Calculated properties

With PBEsol, we obtain for wurtzite ZnO doped with 25% Ca on the cation sites ((0001) thin film under +2% biaxial strain, one quasirandom Zn$_{36}$Ca$_{12}$O$_{48}$ supercell) (remark: not checked against measurements) an ε$_{⊥}$^S (static, E ⊥ c) of 9.55 and an ε$_{∥}$(0) for E ∥ c at fixed strain of 12.11.